Computed values

Within r2SCAN with HSE06 band edges, a vacancy on the Al sublattice in ordered AgGa<sub>0.5</sub>Al<sub>0.5</sub>O<sub>2</sub> (P-3m1, trigonal) is found to have a zero-phonon line energy E<sub>ZPL</sub> for capture of an electron by the defect with charge -2 of 0.99 eV, a Franck–Condon shift for electron capture at charge -2 of 0.36 eV, an average phonon energy for electron capture in charge state -2 of 63 meV, a lower bound on the electron–phonon coupling strength (Huang–Rhys S) for electron capture at defect charge -2 of 5.7, a classical energy barrier to non-radiative electron capture by the defect in charge state -2 of 0.27 eV and a luminescence band maximum for radiative capture of an electron by the defect with charge -2 of 0.62 eV.

Within DFT (r2SCAN), a neutral vacancy on the Cu sublattice in Mg<sub>6</sub>Cu<sub>16</sub>Si<sub>7</sub> (Fm-3m, cubic) (Wyckoff position 32f (0.33, 0.33, 0.33), in the Cu-rich limit) is found to have a defect formation enthalpy ΔH<sub>f</sub> of 0.63 eV.